Simulation summary

compound  case  theory  outward dipole moment of the cell at the transition state relative to the unreacted surface [e Å]  Hirshfeld (stockholder) charge of the reacting O atom in the transition structure [e]  Hirshfeld (stockholder) charge of the reacting H atom in the transition structure [e]  Hirshfeld (stockholder) charge of the reacting Si atom in the transition structure [e]  Hirshfeld (stockholder) charge of the reacting N atom in the transition structure [e]  Δμ_⊥ per cell after the step vs. the surface before it (positive outward, any gas product removed) [e Å]
Si(100)-(2×1), with one OH and one H on each dimer, and every OH on the same side of the row  reaction O-H* + SiH(NMe2)3 → O-SiH(NMe2)2* + HNMe2 (first ligand exchange), 1.18 nm² cell  r2SCAN+rVV10  0.79  -0.36  0.09  0.44  -0.06  0.31